r²SCAN run on CaFe2Ge2 (C2/m) finished: plasma frequency = 2.02 eV, rms Fermi velocity = 2.82 ×10⁵ m/s, resistivity times mean free path = 35.7 ×10⁻¹⁶ Ω m², lowest plasma frequency = 1.47 eV, highest plasma frequency = 2.30 eV, resistivity times mean free path along best axis = 28.8 ×10⁻¹⁶ Ω m²
r²SCAN run on Hf3Zr3CuSb2 (P-62m) finished: field gradient Vzz (Sb) = 1.10 ×10²¹ V/m², field gradient's asymmetry (Sb) = 0.00, quadrupole coupling size (Sb) = 14.5 MHz, highest NQR line (Sb) = 4.34 MHz
r²SCAN run on Eu2YbSbO6 (P2_1/c) finished: volume = 13.8 Å³/atom
r²SCAN run on Ta4MoS8 (P6_3/mmc) finished: volume = 18.2 Å³/atom
HSE run on C6H9NO6 (Cc) finished: calculated least direct gap = 6.71 eV, calculated band gap with spin-orbit coupling = 6.69 eV
r²SCAN run on Zr2TiIr2In3 (Amm2) finished: elastic constant (C11) = 182 GPa, elastic constant (C12) = 101 GPa, elastic constant (C13) = 97.5 GPa, elastic constant (C22) = 222 GPa, elastic constant (C23) = 110 GPa, elastic constant (C33) = 238 GPa
GW (G0W0 from r²SCAN) run on Y2Si2O7 (P21/m) finished: calculated least direct gap = 7.56 eV, quasiparticle weight at valence top = 0.79, quasiparticle weight at conduction bottom = 0.86, calculated band gap with spin-orbit coupling = 7.56 eV, calculated least direct gap with spin-orbit coupling = 7.56 eV
r²SCAN+rVV10 run on Tb(NO3)3 (P2_1/c) finished: elastic constant (C11) = 50.4 GPa, elastic constant (C12) = 19.0 GPa, elastic constant (C13) = 13.9 GPa, elastic constant (C22) = 95.8 GPa, elastic constant (C23) = 7.1 GPa, elastic constant (C33) = 47.4 GPa